DFT results

Crystal, System, Theory, Remark, O K-edge XANES onset energy at σ = 0.25 Mb [eV], Normalized first moment of the O K-edge XAS spectrum over 528–548 eV [eV], "E_peak (O K-edge XAS, peak 1 of 2) [eV]", O K-edge photoabsorption peak location (no. 2 of 2) [eV]
low-density a-InGaZnO4 (ρ = 4.75 g/cm³), "O atom (neighbours Ga at 1.79 Å (which has 4 O), Zn at 1.90 Å (4 O), Zn at 1.92 Å (4 O)), quenched structure 4, no defects, broadening of 1 eV, energy axis shifted so the ZnO peak matches experiment", LAK with a full core hole on r2SCAN geometries, such values missed their lab check; a learned potential made the glass, 531.88, 538.74, 536.9, 541.0